PBEsol on HSE06 geometries run on zinc-blende GaAs in F4̄3m, cubic, Ga-Ga pair (Ga_As–Ga_As), charge 0, spin 1, about Cs symmetry, nucleus: As with 4 Ga at 2.45 to 2.47 Å, 3.98 Å from the atom with the most spin (remark: the ground state is unsure; not a gapped ground state in this method; the isotropic part lacks core polarization; in a test radical the isotropic part was over 25% off the all-electron value) finished: isotropic ⁷⁵As hyperfine coupling a = 10.8 MHz, axial ⁷⁵As hyperfine coupling b (A∥ = a + 2b) = 9.06 MHz
HSE06 run on 4H-SiC, Sc-As pair (Sc_Si–As_Si), 4H polytype, charge +1, spin 1/2, on the hexagonal site of Si and the quasi-cubic site of Si, about Cs symmetry, nucleus: As with 4 C at 1.88 to 1.94 Å, part of the defect, 5.11 Å from the atom with the most spin (remark: the isotropic part lacks core polarization; in a test radical the isotropic part was over 25% off the all-electron value) finished: isotropic ⁷⁵As hyperfine coupling a = 0.61 MHz, axial ⁷⁵As hyperfine coupling b (A∥ = a + 2b) = 0.18 MHz